Computed values

When Os_Hf in monoclinic HfO2 [P2_1/c] (charge +3, spin 1/2, about C1 symmetry, nucleus: O with 1 Os at 1.94 Å and 3 Hf at 2.27 to 2.43 Å, 1.94 Å from the atom with the most spin) is calculated with r2SCAN on HSE06 geometries (remark: in a test radical the isotropic part was over 25% off the all-electron value), the isotropic hyperfine parameter a for ¹⁷O is -10.9 MHz and the ¹⁷O dipolar hyperfine coupling T (A∥ = a_iso + 2T) is -15.2 MHz.
We ran PBEsol on HSE06 geometries on Y_Zr–H_i in monoclinic ZrO2 (charge +1, spin 1/2, about C1 symmetry, nucleus: O with 3 Zr at 2.14 to 2.17 Å and 1 O at 2.31 Å, 2.31 Å from the atom with the most spin) (remark: a lower, rearranged state exists) and found that its isotropic hyperfine parameter a for ¹⁷O is -34.9 MHz, its ¹⁷O dipolar hyperfine coupling T (A∥ = a_iso + 2T) is -57.5 MHz, its ¹⁷O quadrupolar coupling constant CQ is -5.85 MHz and its atomic spin population (Voronoi partitioning) is 0.377 electrons.
When Rh on Al's site in alpha-Al2O3 [R-3c] (charge -1, spin 1/2, about C1 symmetry, nucleus: O with 3 Al at 1.81 to 1.94 Å and 1 Rh at 2.03 Å, 2.03 Å from the atom with the most spin, mean of 2 alike) is calculated with DD-PBE0 on HSE06 geometries, the isotropic hyperfine parameter a for ¹⁷O is -9.96 MHz, the ¹⁷O dipolar hyperfine coupling T (A∥ = a_iso + 2T) is -2.09 MHz, the ¹⁷O quadrupolar coupling constant CQ is 2.71 MHz and the atomic spin population (Voronoi partitioning) is 0.008 electrons.